Simulation summary

We ran r²SCAN on Si(SeO$_{3}$)$_{2}$ [P2$_{1}$/c] (at T = 600 K) and found that its heat-carrier mean free path (median) is 23 nm, its median v$_{g}$ (heat carriers) is 3.1 km/s and its median lifetime of heat-carrying phonons is 7.1 ps.
When FePdSbO$_{6}$ [P-31c] (at T = 600 K) is calculated with r2SCAN+U, the heat-carrier mean free path (median) is 22 nm, the median v$_{g}$ (heat carriers) is 3.4 km/s and the median lifetime of heat-carrying phonons is 4.8 ps.
We ran r²SCAN on BeGaAlSe4 [I-4] (at 300 K) and found that its heat-carrier mean free path (median) is 130 nm, its median v$_{g}$ (heat carriers) is 2.5 km/s and its median lifetime of heat-carrying phonons is 47 ps.
We ran r2SCAN+rVV10 on SrMg$_{2}$As$_{2}$ [P-3m1] (at T = 600 K) and found that its heat-carrier mean free path (median) is 19 nm, its median v$_{g}$ (heat carriers) is 2.6 km/s and its median lifetime of heat-carrying phonons is 7.0 ps.
We ran r2SCAN+rVV10 on Y$_{2}$MnSe$_{4}$ [Fd-3m] (at T = 300 K) and found that its heat-carrier mean free path (median) is 93 nm, its median v$_{g}$ (heat carriers) is 2.0 km/s and its median lifetime of heat-carrying phonons is 37 ps.
We ran r²SCAN on Sc$_{2}$In$_{4}$O$_{9}$ [P-3c1] (at T = 300 K) and found that its heat-carrier mean free path (median) is 120 nm, its median v$_{g}$ (heat carriers) is 3.2 km/s and its median lifetime of heat-carrying phonons is 32 ps.
When YAlTeO6 [P-31c] (at 600 K) is calculated with r²SCAN, the heat-carrier mean free path (median) is 20 nm, the median v$_{g}$ (heat carriers) is 3.5 km/s and the median lifetime of heat-carrying phonons is 5.1 ps.
When GaAlO$_{3}$ [Pna2$_{1}$] (at T = 600 K) is calculated with r²SCAN, the heat-carrier mean free path (median) is 3.9 nm, the median v$_{g}$ (heat carriers) is 3.7 km/s and the median lifetime of heat-carrying phonons is 0.96 ps.
When MgZnHfO4 [Imma] (at 300 K) is calculated with r²SCAN, the heat-carrier mean free path (median) is 120 nm, the median v$_{g}$ (heat carriers) is 3.2 km/s and the median lifetime of heat-carrying phonons is 29 ps.
When ZrSe$_{3}$ [P2$_{1}$/m] (at T = 300 K) is calculated with r2SCAN+rVV10, the heat-carrier mean free path (median) is 34 nm, the median v$_{g}$ (heat carriers) is 2.1 km/s and the median lifetime of heat-carrying phonons is 15 ps.
We ran r²SCAN on MoO$_{3}$ [R3c] (at T = 300 K) and found that its heat-carrier mean free path (median) is 10 nm, its median v$_{g}$ (heat carriers) is 3.0 km/s and its median lifetime of heat-carrying phonons is 3.2 ps.
We ran r²SCAN on CaF$_{2}$ [Fm-3m] (at T = 300 K) and found that its heat-carrier mean free path (median) is 9.4 nm, its median v$_{g}$ (heat carriers) is 3.6 km/s and its median lifetime of heat-carrying phonons is 2.2 ps.
When GaV$_{2}$O$_{5}$ [C2/c] (at T = 300 K) is calculated with r2SCAN+U, the heat-carrier mean free path (median) is 5.1 nm, the median v$_{g}$ (heat carriers) is 3.2 km/s and the median lifetime of heat-carrying phonons is 1.8 ps.
When BiMnVO$_{5}$ [P-1] (at T = 300 K) is calculated with r2SCAN+U, the heat-carrier mean free path (median) is 40 nm, the median v$_{g}$ (heat carriers) is 2.2 km/s and the median lifetime of heat-carrying phonons is 17 ps.
We ran r2SCAN+rVV10 on K$_{2}$MgSnTe$_{4}$ [I-42m] (at T = 300 K) and found that its heat-carrier mean free path (median) is 21 nm, its median v$_{g}$ (heat carriers) is 1.6 km/s and its median lifetime of heat-carrying phonons is 12 ps.
We ran r²SCAN on BaPdTeO$_{6}$ [P312] (at T = 600 K) and found that its heat-carrier mean free path (median) is 10 nm, its median v$_{g}$ (heat carriers) is 2.5 km/s and its median lifetime of heat-carrying phonons is 5.4 ps.
We ran r²SCAN on wurtzite-derived MnGeN$_{2}$ (at T = 600 K) and found that its heat-carrier mean free path (median) is 97 nm, its median v$_{g}$ (heat carriers) is 3.4 km/s and its median lifetime of heat-carrying phonons is 27 ps.
When La5O2NS4 [C2/m] (at 600 K) is calculated with r²SCAN, the heat-carrier mean free path (median) is 17 nm, the median v$_{g}$ (heat carriers) is 2.5 km/s and the median lifetime of heat-carrying phonons is 6.3 ps.
When NiGa$_{2}$Te$_{4}$ [P1] (at T = 300 K) is calculated with r2SCAN+rVV10, the heat-carrier mean free path (median) is 40 nm, the median v$_{g}$ (heat carriers) is 1.7 km/s and the median lifetime of heat-carrying phonons is 22 ps.
We ran r2SCAN+rVV10 on Gd2TeS2 [P-3m1] (at 300 K) and found that its heat-carrier mean free path (median) is 24 nm, its median v$_{g}$ (heat carriers) is 1.9 km/s and its median lifetime of heat-carrying phonons is 13 ps.
We ran r²SCAN on Ho$_{2}$O$_{2}$S [P-3m1] (at T = 300 K) and found that its heat-carrier mean free path (median) is 59 nm, its median v$_{g}$ (heat carriers) is 2.6 km/s and its median lifetime of heat-carrying phonons is 23 ps.
When V$_{2}$OF$_{4}$ [C2/c] (at T = 600 K) is calculated with r2SCAN+U, the heat-carrier mean free path (median) is 15 nm, the median v$_{g}$ (heat carriers) is 3.3 km/s and the median lifetime of heat-carrying phonons is 3.7 ps.
When CrPS4 [C2/m] (at 300 K) is calculated with r2SCAN+rVV10, the heat-carrier mean free path (median) is 80 nm, the median v$_{g}$ (heat carriers) is 3.0 km/s and the median lifetime of heat-carrying phonons is 26 ps.
We ran r²SCAN on CaGa$_{2}$P$_{2}$ [P6$_{3}$/mmc] (at T = 600 K) and found that its heat-carrier mean free path (median) is 21 nm, its median v$_{g}$ (heat carriers) is 3.0 km/s and its median lifetime of heat-carrying phonons is 7.2 ps.